La2NiP [Cmcm] / r2SCAN+rVV10 / formation energy: -0.99 eV per atom
Sb16Se21S3 [P-1] / mBJ / calculated mBJ band gap indirectness (E_dir − E_g): 0.09 eV
dysprosium ferrite orthoferrite (1 0 0) surface / the study of adsorption in HSE06 (starting from r2SCAN's structures) / HSE06 ΔE_ads(H): -0.80 eV / ΔE_ads(CH3) at the HSE06 level: 0.60 eV / HSE06 adsorption energy difference E_ads(H) − E_ads(CH3): -1.40 eV
monoclinic Tl2Hg3Te4 [C2/c], V_Hg^{×} center / r2SCAN+rVV10 / total magnetic moment difference (cell with one vacancy minus perfect cell): 0.00 Bohr magnetons
CsScO2 [Fd-3m], (111) surface / DFT (r2SCAN) / surface energy σ: 0.63 J m⁻²
orthorhombic zinc silicon nitride / an optimally tuned hybrid (PBE-based, with a spin-orbit correction) / excess of the minimum direct energy gap over E_g as predicted by the optimally tuned hybrid: 0.30 eV
rhombohedral CaHfN2 [R-3m], carriers: holes / HSE06 without spin-orbit coupling, at 300 K / hole density-of-states effective mass (HSE06, no SOC): 0.84 mₑ
ilmenite-type ZnMnO3 / r2SCAN+rVV10 / modulus of rigidity: 67 GPa / Young's modulus: 182 GPa
tetragonal Hf2MoSi2 (2 0 1) surface [P4/mbm] / DFT (r2SCAN) / surface energy σ: 2.26 J m⁻²
rhombohedral YCo12B6 [R-3m] / DFT (r2SCAN) / net magnetization: 0.51 μ_B/atom; vs measured: saturation moment per atom 0.289 μB (SrNi12B6 type, 77 K)
orthorhombic Dy2Nb3Si4 [Pnma] / DFT (r2SCAN) / formation energy: -0.88 eV per atom
orthorhombic Ca2Au4Zn3 [Cmce] / DFT (r2SCAN) / crystal density: 10.16 g/cm³ / energy above the lowest-energy combination of other phases: 6 meV per atom / cohesive energy E_c: 3.04 eV per atom / density of states at the Fermi level: 0.31 per eV per atom
Ce2InO2 [I4/mmm] / DFT (r2SCAN) / net magnetization: 0.00 μ_B/atom
monoclinic FeCoSi2 [P21] / DFT-PBEsol / net magnetization: 0.25 μ_B/atom
monoclinic BaB2S4 [Cc] / r2SCAN+rVV10 / calculated lowest direct bandgap: 3.02 eV
orthorhombic FeBeB [Pnma] / DFT (r2SCAN) / V/N: 8.1 A^3/atom
monoclinic Sr2Ag3In [Cm] / DFT-PBEsol / modulus of rigidity: 16 GPa / Young's modulus: 42 GPa
orthorhombic Ba2Ag5Zn5 [Amm2], V_Zn^{×} center, Zn-rich chemical potentials / r2SCAN+rVV10 / defect formation energy: 0.94 eV
hexagonal NaSiP [P63mc] / r2SCAN+rVV10 / V/N: 20.2 A^3/atom
tetragonal ordered Mg0.75Zn0.25Se [I-42m] / r2SCAN+rVV10 / V/N: 25.1 A^3/atom
tetragonal Sr7Cu8MgO16 [I-4m2] / r2SCAN+U / formation energy: -1.92 eV per atom
trigonal Au4In3Sn2Sb [P3m1] / r2SCAN+rVV10 / V/N: 23.4 A^3/atom
O3-NaScO2 / DFT (r2SCAN) / crystal density: 3.57 g/cm³ / energy above the lowest-energy combination of other phases: -195 meV per atom / cohesive energy E_c: 5.81 eV per atom
cubic Ti6Rh7Ga16 [Fm-3m] / DFT (r2SCAN) / crystal density: 8.02 g/cm³ / energy above the lowest-energy combination of other phases: 64 meV per atom / cohesive energy E_c: 4.45 eV per atom / density of states at the Fermi level: 0.48 per eV per atom